DFT results

crystal  symmetry  case  method  remark  result  experiment
PbBa2B6O12  R-3, #148  Rb substituting for Ba, sublattice concentration 1/4  r²SCAN  -  substitution energy 4.31 eV  -
Cu7Pd3  P-1, #2  Ag substituting for Pd (next to 12 Cu), sublattice concentration 1/9  PBEsol  -  density of states N(E) averaged over approximately EF ± 0.4 eV 0.355 states/eV per atom  -
ordered Hf0.25Zr0.75Se3  Cm, #8  -  rev-vdW-DF2  doubtful: it includes the strain energy of another functional's geometry  ΔE_mix vs. P21/m HfSe3 and P21/m ZrSe3 -0.026 meV per atom  -
OsLi2Cl6  R-3, #148  Al substituting for Os, sublattice concentration 1/4  r²SCAN+D3(BJ)  doubtful  density of states N(E) averaged over approximately EF ± 0.4 eV 0.199 states/eV per atom  -
(11-20)-oriented AgAuMgBa surface  R3m, #160  4.7 Å thick film  r²SCAN  -  surface energy 0.65 J/m2  -
Ga3In4Te6Se  P-1, #2  -  r²SCAN+D3(BJ)-ATM  -  formation enthalpy -0.33 eV per atom  -
MnCaSrSe3  Cmcm, #63  -  r²SCAN  not the ground state  lattice constant a 4.200 Å; lattice parameter b 13.78 Å; cell parameter along the c axis 11.13 Å  -
Ru2VSi  P4/mmm, #123  Cr substituting for vanadium, sublattice concentration 1/8  SevenNet-l3i5 (machine-learned potential)  doubtful: it relaxed to a cell whose proportions differ from the given one's by over 8%  substitution energy 0.26 eV  -
Mg2HgZnS4  I-42m  (100) surface, 5.7 Å film  HSE06  -  mean distance to the closest neighbouring atom 2.302 Å; vertical distance between the film's topmost and bottommost nuclei 6.787 Å; shortest interatomic distance 2.143 Å  -
VTi2Si2  P4/mbm, #127  -  PET-OMat-S (machine-learned potential)  -  volume per atom 14.6 Å³/atom  -
gamma AlTi  -  Ru substituting for Ti, with 25% ruthenium  r²SCAN-L  -  density of states N(E) averaged over approximately EF ± 0.4 eV 0.797 states/eV per atom  -
Cd2Zn3SSe4  C2  neutral Se-on-S antisite, 40-atom cell, from the pure elements  PBEsol  -  E_form 0.25 eV  -
ordered Ga0.5Al0.5Cl2  P2_1/c, #14  S substituting for Cl (site 2 of 4), sublattice concentration 1/16  B1WC  -  calculated widest DOS gap near the Fermi level EF 2.539 eV; calculated HOMO-LUMO energy gap ΔEHL 1.636 eV; cell spin magnetic moment 1 μ_B; largest atomic spin magnetic moment 0.350 μ_B  -
D019 SnFe3  P6_3/mmc, #194  -  r²SCAN  -  density of states N(E) averaged over approximately EF ± 0.4 eV 0.539 states/eV per atom; spin polarization near EF -31.92 %; largest atomic spin magnetic moment 2.785 μ_B  ordered moment 2.27 μB (D0_19, for Fe, 77 K)
reidite (ZrSiO4)  I41/a  C substituting for O, 1 in 16  r²SCAN  -  substitution energy 8.60 eV  -
AgKCl3  C2/c, #15  neutral Ag vacancy, 30-atom supercell  vdW-DF  doubtful  cell spin magnetic moment 1 μ_B; largest atomic spin magnetic moment 0.151 μ_B  -